Ar-decorated Mo(110)–bcc Ta(110) coincidence interface, most stable solute site, one solute atom every 0.63 nm², 9:8 match of surface cells, rotated 19.5°, Ta strained 1.1% and 1.1% in-plane
functional: r2SCAN
remark: an idealized interface, with no sites tried inside the Ta; an atom of the conductor has entered the other material
shortest Ar-Ta distance from the solute: 2.49 Å
shortest Ar-Mo distance from the solute: 2.99 Å
Bader partial charge of the Ar impurity atom: -0.36 e
Voronoi atomic volume of segregated Ar: 17.9 Å^3